Computed values

## Ta-V-Fe compound TaV$_{2}$Fe$_{3}$ (P4/mmm)
DFT (r2SCAN) results
mean Bader charge (Ta): 0.70 e
mean Bader charge (V): 0.82 e
mean Bader charge (Fe): -0.78 e

## As$_{2}$PdSc$_{6}$Se$_{3}$ (C2/m)
DFT (r2SCAN) results
unscreened plasma energy of free electrons: 2.53 eV
least unscreened plasma energy over polarisations: 1.93 eV
lowest plasmon: 16.61 eV
sunlight absorbed by an opaque piece: 56 %
daylight through a 10 nm film: 49 %
width of hyperbolic range: 0.00 eV

## hafnium titanium nitride HfTi$_{2}$N$_{3}$ (Immm)
DFT (r2SCAN) results
interband ε2 (0.5 eV): 25
interband ε2 (0.75 eV): 46
interband ε2 (1 eV): 14
interband ε2 (1.25 eV): 7.2
interband ε2 (1.5 eV): 4.1
interband ε2 (2 eV): 2.1

## Cr-Ru-Rh compound Cr$_{5}$RuRh$_{6}$ (Immm)
DFT (r2SCAN) results
largest spin moment within a sphere: 2.88 μB

## Ge$_{2}$Si$_{2}$Ti$_{5}$ (Cmce)
DFT (r2SCAN) results
electrons per atom (filled shells, Ti 3d): 3.0
band centre from the Fermi level (filled shells, Ti 3d): -1.74 eV
electrons per atom (filled shells, Ge 4s): 1.4
band centre from the Fermi level (filled shells, Ge 4s): -8.82 eV
electrons per atom (filled shells, Ge 4p): 3.1
band centre from the Fermi level (filled shells, Ge 4p): -2.73 eV

## lanthanum iridium silicide La$_{2}$Ir$_{3}$Si$_{5}$ (Ibam)
DFT (r2SCAN) results
unscreened plasma energy of free electrons: 2.37 eV
least unscreened plasma energy over polarisations: 2.13 eV
lowest plasmon: 16.33 eV
sunlight absorbed by an opaque piece: 50 %
daylight through a 10 nm film: 34 %
width of hyperbolic range: 0.00 eV

## B2 RuSc
DFT (r2SCAN) results
states at the Fermi level: 0.76 per eV per atom

## Nb$_{2}$O$_{12}$P$_{3}$ (C2/c)
hybrid DFT (HSE06) results
sizes of the largest moments within atomic spheres (Nb): 0.25 μB